Calculated properties

Calculations on Se on Re's site at the I2 stacking fault on (0001) in Re in P63/mmc with r2SCAN (remark: this method missed its lab check; the reference site may not be converged) yield a change in the fault energy per 1% of sites (estimated for a dilute random solution) of 23.6 mJ/m². Calculations on rhodium on a ruthenium site at a coherent twin boundary (CTB) on (111) in ruthenium in Fm-3m with r2SCAN (remark: this method missed its lab check) yield a change in the fault energy per 1% of sites (estimated for a dilute random solution) of 6.2 mJ/m². Calculations on manganese on a rhodium site at a coherent twin boundary (CTB) on (111) in rhodium in Fm-3m with r2SCAN (remark: this method missed its lab check) yield a change in the fault energy per 1% of sites (estimated for a dilute random solution) of -4.2 mJ/m². Calculations on Be on Al's site at the intrinsic stacking fault on (111) in Al in Fm-3m with r2SCAN (VASP) (remark: this method missed its lab check) yield a change in the fault energy per 1% of sites (estimated for a dilute random solution) of 3.0 mJ/m². Calculations on Sc substituting for Hf at the I2 intrinsic stacking fault on (0001) in hafnium in P6_3/mmc with r2SCAN (remark: this method missed its lab check) yield a change in the fault energy per 1% of sites (estimated for a dilute random solution) of 5.6 mJ/m². With r2SCAN (VASP), we obtain for Ga_Ag at the (111) intrinsic stacking fault in silver in Fm-3m (remark: this method missed its lab check; no larger than its uncertainty) a change in the fault energy per 1% of sites (estimated for a dilute random solution) of -0.7 mJ/m². With r2SCAN, we obtain for Hf substituting for Zr at the I2 intrinsic stacking fault on (0001) in zirconium in P6_3/mmc (remark: this method missed its lab check) a change in the fault energy per 1% of sites (estimated for a dilute random solution) of 0.2 mJ/m². With r2SCAN, we obtain for niobium on an iridium site at a coherent twin boundary (CTB) on (111) in iridium in Fm-3m (remark: this method missed its lab check; the reference site may not be converged) a change in the fault energy per 1% of sites (estimated for a dilute random solution) of -10.8 mJ/m². Calculations on antimony on a platinum site at a coherent twin boundary (CTB) on (111) in platinum in Fm-3m with r2SCAN (remark: this method missed its lab check) yield a change in the fault energy per 1% of sites (estimated for a dilute random solution) of -3.4 mJ/m².